* Tl2Cu2GeTe4 in Fmm2, orthorhombic, neutral Ge on the Tl site (Ge_{Tl}), 36-atom simulation cell: r²SCAN avg. 1NN radial relaxation around the defect (+ outward, − inward) -0.018 Å, largest host-atom relaxation distance 0.196 Å
* In5Ga2AsSb6 in Cm, monoclinic: GGA-PBEsol calculated HOMO-LUMO gap 0.000 eV
* Co4InSn4Pb3 in Amm2, orthorhombic: SevenNet-l3i5 (machine-learned potential) isotropic shear modulus μ (Hill approximation) 18.11 GPa, VRH-averaged elastic modulus E 50.70 GPa, maximum phonon frequency at Γ (simulation cell) 190.3 cm^-1, alloy formation enthalpy from the P4/mbm parent compounds CoInSn and CoSnPb 7.828 meV/atom, polycrystalline Poisson's ratio ν (Hill average) 0.400, longitudinal wave velocity of the polycrystalline aggregate 3.284 km s⁻¹
* (11-20) ordered In0.2Ga0.2Al0.6Sb surface in R3m, rhombohedral, 4.4 Å thick layer: GGA-PBEsol electron affinity χ 3.74 eV
* BaRu2Ge2 in Fddd, (010) surface, 13.1 Å film: HSE calculated energy band gap 0.00 eV
* SnTeS4 in P2/m, monoclinic, atomically thin sheet, 1L: optPBE-vdW calculated energy band gap 0.80 eV
* (100) Sc4TiN4 surface in I4/m, tetragonal, 10.4 Å thick layer: HISS density of states within about 0.2 eV of the Fermi energy 0.255 states/eV per atom
* Nb2C in P-3m1, Fe substituting for Nb, 1 in 18: r²SCAN energy of substitution 2.52 eV
* alpha-TeVO4 in P21/c, (001) surface, 6.0 Å film: r²SCAN calculated energy band gap 1.31 eV
* NaMnSi2O6 pyroxene, Ni dopant on a Mn site (Ni_{Mn}), 1 in every 4 substituted: HSE energy of substitution 2.07 eV
* (10-11) D019 WIr3 surface in P6_3/mmc, hexagonal, 9.7 Å thick layer: PET-OMat-S (machine-learned potential) E_surf 3.12 J m⁻²
* alpha-PbO2-type germanium oxide: GGA-PBEsol formation enthalpy -1.71 eV atom⁻¹; vs measured: GeO2 (quartz type, P3121): formation enthalpy = -131.7 kcal/mol
* Y4PdNi in C2/c, (001) surface, 7.7 Å film: r2SCAN+rVV10 E_surf 1.24 J m⁻²
* AgInSe2 (AISe) in Pna2_1, orthorhombic, (010) face, 4.3 Å thick layer: r²SCAN E_surf 0.32 J m⁻²
* YPdZnGe2 in I-4m2, tetragonal, Li dopant on a Pd site (Li_{Pd}), 1 in every 5 substituted: GGA-PBEsol density of states within about 0.4 eV of the Fermi energy 0.244 states/eV per atom
* Zr3NbAl2C2 in P3m1, trigonal: r2SCAN+D3(BJ) formation enthalpy -0.73 eV atom⁻¹